crystal	space group	theory	ΔE_f [eV/atom]
SrRhZn	P-6m2	DFT-HSE06	-0.38